compound & symmetry & system & functional & remark & density of states within about 0.2 eV of the Fermi energy [states/eV per atom] \\
\hline
In2 Ir1 La1 (001) & No. 63 & 16.3-Å-thick slab & DFT-PBEsol & - & 0.581 \\
Hf4 In5 Mg1 & No. 123 & - & r2SCAN+D3(BJ) & - & 0.460 \\
Cr1 Ir2 Zn1 (110) & No. 123 & 7.7-Å-thick slab & DFT-HSE06 & - & 0.481 \\
Hf1 In1 Ir2 (100) & No. 139 & 4.3-Å-thick slab & optB88-vdW & doubtful & 0.748 \\
Li1 Ni2 Si1 (110) & No. 225 & 3.9-Å-thick slab & DFT-r2SCAN & - & 0.318 \\
Ag2 Cu1 Sn1 (100) & No. 59 & 4.6-Å-thick slab & DFT-r2SCAN & doubtful & 0.483 \\
Al1 In2 (001) & No. 15 & 8.9-Å-thick slab & MGGAC & doubtful & 0.383 \\
MoAl4 & I4/m & (101) surface, 12.4 Å film & DFT-r2SCAN & - & 0.488 \\